Computed values

compound & symmetry & case & theory & remark & calculated band gap E$_{g}$ [eV] \\
\hline
Hg1 S1 Si1 & P3m1, no. 156 & - & r2SCAN+rVV10 & - & 0.58 \\
Ag2 Ge1 Si1 Te4 & Fmm2, no. 42 & - & HSE06 & - & 0.54 \\
Ag3AuZn2O8 & P-1 & - & evGW0@r2SCAN & - & 2.11 \\
Al1 As1 In1 P1 & Pmm2, no. 25 & - & r²SCAN & - & 1.56 \\
Fe1 Hg2 Se1 Te2 & C2/m, no. 12 & - & HSE06 & - & 0.00 \\
intermetallic CrAl$_{2}$ & P6/mmm, no. 191 & - & LDA & - & 0.00 \\
C6H9NO4S & P21/c & - & r2SCAN-L & - & 3.78 \\
rutile-type WO$_{2}$ & - & at p = 1.5 GPa & HSE06 & - & 0.00 \\
S5 Se3 V2 Zr2 & Pm, no. 6 & - & rev-vdW-DF2 & - & 0.00 \\
W5Ta & P4/mmm & +2% biaxial strain in the (001) plane & HSE06 & - & 0.00 \\
barium lead tin oxide (BaPbSn$_{2}$O$_{6}$) & Amm2, no. 38 & +0.5% equibiaxial strain in (001) & HSE06@PBE & - & 2.27 \\
LiLa2TaO6 & P21/c & +2.4% shear strain between [100] and [010] & GGA-PBEsol & - & 3.90 \\
beryllium cadmium selenide (BeCd$_{4}$Se$_{5}$) & I$\bar{4}$, no. 82 & - & HSE06 & - & 1.94 \\
C4H5IN2O & P-1 & - & HSE06+D3 & - & 4.67 \\
C4 Ge1 Hf4 Sn1 & I$\bar{4}$, no. 82 & - & GGA-PBEsol & - & 0.45 \\
Ge1 Ni3 Pd1 Si3 & R3, no. 146 & [11$\bar{2}$0] axis strained by +2%, remaining dimensions unchanged & r²SCAN & - & 0.00 \\
intermetallic Zr$_{5}$In & Cmmm, no. 65 & lattice parameters set to Ti$_{5}$In values & GGA-PBEsol & - & 0.00 \\
potassium molybdenum osmium oxide (KMoOsO$_{6}$) & P312, no. 149 & - & GGA-PBEsol & - & 0.00 \\
C2 Hf3 Mo2 N3 & R3m, no. 160 & at p = 2.5 GPa & r2SCAN+SOC & - & 0.00 \\
intermetallic Au$_{2}$Pb$_{5}$ & R$\bar{3}$m, no. 166 & at p = 0.5 GPa & HSE06 & - & 0.00 \\
Co4 Ge1 Pd4 Si3 & I4mm, no. 107 & - & HSE06 & - & 0.00 \\
La2Cu4P3 & I-4m2 & on the lattice of La2Pd4P3 & HSE06 & - & 0.00 \\
Na3NpO4 & Fmmm & - & r²SCAN & doubtful & 0.00 \\
Co3N & P6322 & - & MS1 & - & 0.00 \\